DFT results

Zr$_3$Hf$_5$N$_2$ [C2/m] | r2SCAN | shear modulus 77 GPa | Young's modulus 195 GPa
AuMgY [P-62m] | r2SCAN | net moment 0.00 μB/atom
NbSi [Pnma] | r2SCAN | energy of formation -0.59 eV/atom
In$_3$Au$_2$Sc$_3$ [P-62m] | RPBE (remark: +2.37 eV on another face) | adsorption energy of C by RPBE 2.87 eV